Calculated properties

* La2Pd4CdPb (10-10) surface (P-3m1), 4.0 Å film: revPBE (remark: doubtful: it includes the strain energy of another functional's geometry) surface energy 1.1 J/m²
* VSn2 (010) surface (Fddd), 9.5 Å film: DFT-PBEsol surface energy 1.1 J/m²